Computed values

Crystal; Method; Remark; EWF [eV]
crystalline MoRu on amorphous ZrO2 with 2 O/nm² between them; DFT (r2SCAN); "a learned potential made the glass; this method failed its lab check"; 4.197
ZrO2 with a CrTl metal gate; DFT (r2SCAN); "a learned potential made the glass; this method failed a lab check: effective work function on HfO₂"; 3.934